Computed values

| Formula | Space group | System | Functional | Remark | Result |
|---|---|---|---|---|---|
| SrPbCr$_{2}$O$_{8}$ | I$\bar{4}$m2 | in the SrCaCr$_{2}$O$_{8}$ lattice | r²SCAN | - | elastic stiffness c11 162.9 GPa; elastic stiffness c12 35.47 GPa; elastic stiffness c13 59.45 GPa; elastic stiffness c33 231.4 GPa; elastic stiffness c44 20.24 GPa |
| Sc$_{2}$N$_{3}$ | P$\bar{3}$m1 | - | PET-OMat-S (machine-learned potential) | - | elastic stiffness c11 83.67 GPa; elastic stiffness c12 255.2 GPa; elastic stiffness c13 123.0 GPa; elastic stiffness c33 217.4 GPa; elastic stiffness c44 -484.5 GPa |
| Cd$_{2}$ZnGe$_{2}$O$_{7}$ | P$\bar{4}$2$_{1}$m | - | MACE-MPA-0 (machine-learned potential) | - | elastic stiffness c11 69.99 GPa; elastic stiffness c12 13.35 GPa; elastic stiffness c13 4.09 GPa; elastic stiffness c33 82.51 GPa; elastic stiffness c44 -99.20 GPa |
| Cs$_{3}$MoO$_{3}$H$_{3}$ | R3 | - | PET-MAD-S 1.6+D3(BJ) (machine-learned potential) | - | elastic stiffness c11 21.31 GPa; elastic stiffness c12 40.09 GPa; elastic stiffness c13 23.60 GPa; elastic stiffness c33 23.51 GPa; elastic stiffness c44 9.02 GPa |
| scheelite LuNbO$_{4}$ | I4$_{1}$/a | - | PBEsol | doubtful: the cell is unstable against strain in DFT | elastic stiffness c11 281.9 GPa; elastic stiffness c12 131.0 GPa; elastic stiffness c13 73.01 GPa; elastic stiffness c33 229.4 GPa; elastic stiffness c44 32.93 GPa |
| CuAlF$_{4}$ | P$\bar{4}$3m | - | LDA | doubtful: the cell is unstable against strain in DFT | elastic stiffness c11 81.03 GPa; elastic stiffness c12 83.64 GPa; elastic stiffness c44 -75.46 GPa |
| AgIn4I5 | R-3m | - | PET-OMat-S (machine-learned potential) | - | elastic stiffness c11 12.94 GPa; elastic stiffness c12 19.09 GPa; elastic stiffness c13 14.65 GPa; elastic stiffness c33 23.82 GPa; elastic stiffness c44 7.13 GPa |
| Ba$_{2}$NiP$_{2}$ | I4/mmm | - | PET-OMat-S (machine-learned potential) | - | elastic stiffness c11 60.06 GPa; elastic stiffness c12 31.49 GPa; elastic stiffness c13 5.99 GPa; elastic stiffness c33 77.34 GPa; elastic stiffness c44 -3.30 GPa |
| PdAuAg$_{2}$ | P$\bar{3}$m1 | - | PBEsol | doubtful: the cell is unstable against strain in DFT | elastic stiffness c11 91.32 GPa; elastic stiffness c12 123.4 GPa; elastic stiffness c13 83.48 GPa; elastic stiffness c33 200.0 GPa; elastic stiffness c44 42.09 GPa |
| FeZn$_{2}$InN | P4/mmm | - | PET-OMat-S (machine-learned potential) | not the ground state | elastic stiffness c11 68.40 GPa; elastic stiffness c12 64.59 GPa; elastic stiffness c13 92.61 GPa; elastic stiffness c33 205.5 GPa; elastic stiffness c44 -1.63 GPa |
| CoAl$_{2}$ | Fm$\bar{3}$m | - | EAM (force field) | - | elastic stiffness c11 133.3 GPa; elastic stiffness c12 86.22 GPa; elastic stiffness c44 0.06 GPa |
| ScN | P-6m2 | - | SevenNet-l3i5 (machine-learned potential) | doubtful: the cell is unstable against strain in DFT | elastic stiffness c11 375.1 GPa; elastic stiffness c12 180.9 GPa; elastic stiffness c13 4.54 GPa; elastic stiffness c33 554.8 GPa; elastic stiffness c44 -7.54 GPa |
| KYbS$_{2}$ | P6$_{3}$/mmc | - | MACE-MPA-0 (machine-learned potential) | doubtful: it relaxed to a cell whose proportions differ from the given one's by over 8% | elastic stiffness c11 27.08 GPa; elastic stiffness c12 30.81 GPa; elastic stiffness c13 24.79 GPa; elastic stiffness c33 40.95 GPa; elastic stiffness c44 19.62 GPa |
| Cu$_{3}$P | Pm$\bar{3}$m | - | r²SCAN | doubtful: the cell is unstable against strain in DFT | elastic stiffness c11 185.9 GPa; elastic stiffness c12 11.26 GPa; elastic stiffness c44 -4.42 GPa |
| Ba$_{2}$Lu$_{2}$O$_{5}$ | P4/mmm | - | MACE-MPA-0 (machine-learned potential) | - | elastic stiffness c11 139.2 GPa; elastic stiffness c12 149.8 GPa; elastic stiffness c13 57.92 GPa; elastic stiffness c33 127.8 GPa; elastic stiffness c44 40.55 GPa |
| Hf$_{3}$Si$_{4}$C$_{2}$Ge$_{5}$ | R3m | - | PET-OMAD-S (machine-learned potential) | - | elastic stiffness c11 78.47 GPa; elastic stiffness c12 62.86 GPa; elastic stiffness c13 93.29 GPa; elastic stiffness c33 225.0 GPa; elastic stiffness c44 -22.10 GPa |